First-principles data

Zr3Pd3Zn2Al (Amm2), neutral Pd interstitial, 27-atom cell; optB86b-vdW; DOS within ~0.4 eV of E$_F$ 0.634 states/eV per atom
K$_2$TiRuO$_6$ (Fm-3m); DFT-r2SCAN; DOS within ~0.4 eV of E$_F$ 0.425 states/eV per atom
BaIrAl2In2 (Pmc21); DFT-HSE06; DOS within ~0.4 eV of E$_F$ 0.234 states/eV per atom; energy of mixing ΔE$_{mix}$ (reference states: BaIrIn$_4$ and BaIrAl$_4$, both in space group Pmma) 70.24 meV atom⁻¹
Ba2LaTi2O7 (I4/mmm), neutral C interstitial, 24-atom cell; DFT-PBEsol; DOS within ~0.4 eV of E$_F$ 0.158 states/eV per atom
Sc$_2$AsSe (P4/mmm), neutral As$_{Se}$, 32-atom supercell; DFT-HSE06; DOS within ~0.4 eV of E$_F$ 0.287 states/eV per atom
Mn$_3$FeCo$_2$Ni$_{10}$ (Fmmm); DFT-PBEsol; DOS within ~0.4 eV of E$_F$ 1.136 states/eV per atom; near-E$_F$ spin polarization 8.73 %; maximum spin magnetic moment on a single atom 2.930 μ_B
Hf$_5$Cu$_3$ (P4/mmm), neutral V$_{Hf}$ (site 3 of 3), 32-atom supercell; N12; DOS within ~0.4 eV of E$_F$ 0.926 states/eV per atom
SrPtCuZn (R3m), Hg$_{Zn}$, 1/8 substitution; DFT-r2SCAN (remark: doubtful); DOS within ~0.4 eV of E$_F$ 0.348 states/eV per atom
Cr$_3$Ga$_4$ (C2/m); DFT-PBEsol; DOS within ~0.4 eV of E$_F$ 0.713 states/eV per atom
EuAgP (P6$_3$/mmc); DFT-PBEsol; DOS within ~0.4 eV of E$_F$ 2.276 states/eV per atom; near-E$_F$ spin polarization 97.32 %; maximum spin magnetic moment on a single atom 6.825 μ_B
Ca$_3$Cu$_2$Al$_7$ (C2/m), Fe$_{Cu}$, 1/6 substitution; DFT-HSE06; DOS within ~0.4 eV of E$_F$ 0.329 states/eV per atom; near-E$_F$ spin polarization -2.70 %; net spin magnetic moment per cell 2.914 μ_B; maximum spin magnetic moment on a single atom 2.921 μ_B
MnNi3 (P63/mmc), Co substituting for Mn, 1 in 6; DFT-PBEsol; DOS within ~0.4 eV of E$_F$ 1.189 states/eV per atom; near-E$_F$ spin polarization -3.60 %; net spin magnetic moment per cell 27.95 μ_B; maximum spin magnetic moment on a single atom 3.116 μ_B
L12 AuCu3 (Pm-3m), As substituting for Cu, 1 in 24; DFT-r2SCAN; DOS within ~0.4 eV of E$_F$ 0.305 states/eV per atom
Ti$_6$Bi$_2$As (P31m); DFT-PBEsol; DOS within ~0.4 eV of E$_F$ 0.956 states/eV per atom
ytterbium nickel borocarbide (YbNi$_2$B$_2$C) (I4/mmm), Fe$_{Ni}$, 10% Fe substitution; r2SCAN+SOC (remark: doubtful: the average over energy may be far from the value at the Fermi level itself, and can even change the other way); DOS within ~0.4 eV of E$_F$ 1.553 states/eV per atom
Ru3IrNiAl5 (P4mm), Cu incorporated on the Ni sublattice (CuNi), substituted fraction x = 1/4; AM05; DOS within ~0.4 eV of E$_F$ 0.482 states/eV per atom
Sc$_4$GeAsTe$_2$ (P2/m), neutral V$_{Sc}$ (next to 2 As, 1 Ge and 3 Te), 32-atom supercell; r2SCAN+SOC; DOS within ~0.4 eV of E$_F$ 0.202 states/eV per atom
CaC6 (P63/mmc), B substituting for C, 8.33% B; HSEsol; DOS within ~0.4 eV of E$_F$ 0.175 states/eV per atom
RuCu4Al5 (Cm), neutral Ru-on-Al antisite (next to 5 Al, 5 Cu and 1 Ru), 30-atom cell; DFT-r2SCAN; DOS within ~0.4 eV of E$_F$ 0.377 states/eV per atom
Hf$_2$Zr$_3$CrN$_6$ (P-3m1), Mo$_{Hf}$, 1/6 substitution; r2SCAN+rVV10; DOS within ~0.4 eV of E$_F$ 0.293 states/eV per atom; near-E$_F$ spin polarization -6.35 %; maximum spin magnetic moment on a single atom 2.308 μ_B
Ca2AgGa3Al4 (P-4m2), neutral Ag-on-Ca antisite, 30-atom cell; HISS; DOS within ~0.4 eV of E$_F$ 0.210 states/eV per atom
Hf3WAl8 (Cm), neutral Hf-on-Al antisite (site 1 of 4), 36-atom cell; SOGGA; DOS within ~0.4 eV of E$_F$ 0.505 states/eV per atom
Sc$_8$Te (P-62m), neutral C$_{i}$, 27-atom supercell; DFT-r2SCAN; DOS within ~0.4 eV of E$_F$ 0.985 states/eV per atom
ScHfPtPd (F-43m), neutral Pt$_{Hf}$, 32-atom supercell; DFT-r2SCAN; DOS within ~0.4 eV of E$_F$ 0.586 states/eV per atom